{"compound": "elementary step *Al(CH3)2 + *RhCl(CO)2 → *Al(CH3)2Cl + *Rh(CO)2 on the Rh(211) surface", "method": "optB88-vdW//rev-vdW-DF2", "remark": "this method puts whole depositions too far uphill", "ΔEr (each adsorbed species calculated separately) [eV]": -0.10}
{"compound": "bare Ru(0001)", "system": "reaction Ru(chd)(CO)3 → Ru(chd)(CO)2* + CO* (Ru(chd)(CO)3 = tricarbonyl(1,3-cyclohexadiene)ruthenium) at a full inhibitor layer of bis(dimethylamino)dimethylsilane (bound by SiMe2(NMe2)2 → SiC6H17N2* + ½ H2; 1.9 per nm²), less one molecule per cell,, 1.57 nm² cell", "method": "r2SCAN+rVV10", "remark": "not checked against measurements", "reaction energy with the products still adsorbed, referenced to the separated reactants [eV]": -4.01}
{"compound": "loss of one H atom from adsorbed C2H5 to the Mo(110) surface, leaving CH3CH* and H*", "method": "RPBE//rev-vdW-DF2", "remark": "not checked against measurements", "ΔEr (each adsorbed species calculated separately) [eV]": -0.28}
{"compound": "otherwise H-covered Si(001)-2×1, strained by −1.5% in its plane", "system": "reaction Cl* + H* → HCl(g) (recombinative desorption) at the two atoms of one dimer (Si-Cl and Si-H), 2.29 nm² cell", "method": "ωB97M-V//r2SCAN+rVV10 with a CCSD(T) cluster correction", "remark": "not checked against measurements", "E_rxn to fully separated products [eV]": 3.06, "ΔE_rxn (adsorbed products, before desorption) [eV]": 2.82, "desorption energy of the gaseous product [eV]": 0.24}
{"compound": "methylated amorphous SiO2 (a model of SiOCH), with 2.8 Si-CH3 and 1.4 OH per nm²", "system": "reaction O-H* + SiMe2(nOct)(NMe2) → O-SiMe2(nOct)* + HNMe2 (SiMe2(nOct)(NMe2) = (dimethylamino)dimethyl(octyl)silane), 2.90 nm² cell", "method": "rev-vdW-DF2//r2SCAN+rVV10", "remark": "not checked against measurements; one patch of a glass that a learned potential made; the slab may have a lower form", "reaction energy with the products still adsorbed, referenced to the separated reactants [eV]": -1.45, "reaction energy from the separated reactants to the separated products [eV]": -1.10, "desorption energy of the gaseous by-product [eV]": 0.35}
{"compound": "amorphous Al2O3 with 7.2 OH per nm²", "system": "reaction OH* + Si(nBu)(OH)3 → C4H11O3Si* + H2O (Si(nBu)(OH)3 = butyltrihydroxysilane), 1.11 nm² cell", "method": "r2SCAN+rVV10", "remark": "not checked against measurements; one patch of a glass that a learned potential made; the slab has a lower form", "reaction energy with the products still adsorbed, referenced to the separated reactants [eV]": -1.52, "reaction energy from the separated reactants to the separated products [eV]": -0.50, "desorption energy of the gaseous by-product [eV]": 1.01}
{"compound": "SiH2SiH2* dissociation to 2 SiH2* on the Si termination of CoSi2(111)", "method": "RPBE//rev-vdW-DF2", "remark": "not checked against measurements; a bond is so stretched that an adsorbate may be little more than its pieces", "ΔEr (each adsorbed species calculated separately) [eV]": -0.07}